Calculated properties

Task: estimate the one-shot HSE06 on r2SCAN+rVV10 orbitals and geometries result for a free-standing (210) film of 5 cation layers cut from brookite (Pbca) TiO2 (indexed on a 9.2 × 5.4 × 5.1 Å cell, bare) (remark: not checked against measurements; these methods wrongly put other TiO2 phases below rutile).
Answer: excess energy over the rutile-type (P42/mnm) bulk crystal 135.1 meV per cation and bulk energy difference ΔE (parent crystal minus P42/mnm rutile) -42.7 meV per cation